Simulation summary

Crystal	Case	Theory	Remark	Change in the same atom's Si 2p binding energy on introducing the defect [eV]
SiO2 on Si(111) (model 2)	Si atom (bonded to 3 Si at 2.37 to 2.38 Å; 0.0 Å from the defect's centre; 1.2 Å into the Si from the interface) at a Si dangling bond (backed by three Si, a centre of the Pb family) (charge -1; 1.2 Å into the Si from the interface) in a stack	HSE06 ΔSCF	atoms' shifts narrowly missed their lab check; one small model of the interface; the frozen core made Si's shifts 12% too large in test molecules	-1.52
SiO2 on 4H-SiC(11-20)	Si atom (bonded to 3 O at 1.66 to 1.70 Å and 1 Si at 2.39 Å; 1.5 Å from the defect's centre; 1.9 Å into the amorphous SiO2 from the interface) at an O vacancy (charge 0; 3.1 Å into the amorphous SiO2 from the interface) in a stack	r2SCAN ΔSCF on HSE06 geometries	atoms' shifts narrowly missed their lab check; one small model of the interface; the frozen core made Si's shifts 12% too large in test molecules	-0.67